First-principles data

formula; space group; case; functional; surface energy [J/m²]
Sc3HfSi8; Pmm2; (101) surface; r2SCAN; 1.5